First-principles data

* P-3m1 MgBr2(0001) on P63/mmc MoTe2(0001): r2SCAN+rVV10 with HSE06 band edges valence band step from MoTe₂ to MgBr₂ -2.75 eV, conduction band step from MoTe₂ to MgBr₂ 1.50 eV
* cubic Sr₃BiN(110)/orthorhombic Si₂N₂O(110): r2SCAN+rVV10 with HSE06 band edges valence band step from Si₂N₂O to Sr₃BiN 3.32 eV, conduction band step from Si₂N₂O to Sr₃BiN -2.61 eV
* Fm-3m NaF(100) on I4/mmm Cs2HgO2(001), fit 2: r2SCAN+rVV10 with HSE06 band edges valence band step from Cs₂HgO₂ to NaF -4.73 eV, conduction band step from Cs₂HgO₂ to NaF 0.699 eV
* tetragonal InGaSb₂(100) [zincblende (110)]/cubic NbRuSb(110): r2SCAN+rVV10 with HSE06 band edges valence band step from NbRuSb to InGaSb₂ 0.0604 eV, conduction band step from NbRuSb to InGaSb₂ -0.820 eV